{"formula": "gaseous PbCl3⁺", "case": "cation of: lead trichloride", "xc": "ωB97M-V//ωB97X-D3(BJ)", "ground-state spin multiplicity": 1}
{"formula": "gaseous HfO⁻", "case": "anion of: hafnium monoxide", "xc": "ωB97M-V//ωB97X-D3(BJ)", "ground-state spin multiplicity": 2}